| crystal | case | theory | remark | ¹⁷⁷Hf HFC principal value Aii (lowest in magnitude) [MHz] | intermediate-magnitude principal value of the ¹⁷⁷Hf hyperfine tensor [MHz] | largest-magnitude principal value of the ¹⁷⁷Hf hyperfine tensor [MHz] |
|---|---|---|---|---|---|---|
| monoclinic HfO2 | N(i) center, charge +2, spin 1/2, about C1 symmetry, nucleus: Hf with 7 O at 2.06 to 2.27 Å and 1 N at 2.40 Å, 2.4 Å from the atom with the most spin | HSE06 | the isotropic part lacks core polarization | -7.38 | -7.63 | -9.52 |